Simulation summary

Ba₈SrAg₂ (C2/m) by DFT (r2SCAN) -> distance between the nearest strontium and silver atoms 3.22 Å, distance between the nearest barium and silver atoms 3.36 Å